PBEsol run on PdZrAs (P31m) (remark: doubtful: the average over energy may be far from the value at the Fermi level itself, and can even change the other way) finished: density of states within about 0.4 eV of the Fermi energy = 0.586 states/eV per atom
r²SCAN+rVV10 run on FeLaCN (P4/nmm), (100) surface plane, t_film = 5.4 Å finished: density of states within about 0.2 eV of the Fermi energy = 0.347 states/eV per atom, spin polarization P close to the Fermi level = 16.78 %, maximum local spin moment = 2.566 Bohr magnetons
r²SCAN-L run on Hg2Ag2Au3Mg2 (Cm) (remark: doubtful: it includes the strain energy of another functional's geometry) finished: alloy formation enthalpy from the C2/m parent compounds Mg2Au3Ag4 and Mg2Au3Hg4 = -9.124 meV/atom
rVV10 run on InAt3 (C2/m), 2D sheet, number of layers: 1 finished: CBM effective mass = 0.79 m₀